Computed values

BiAuSeS in R3m
functional: r²SCAN+rVV10
gold electric field gradient (Vzz): -44.4 ×10²¹ V/m²
η of the EFG at Au: 0.00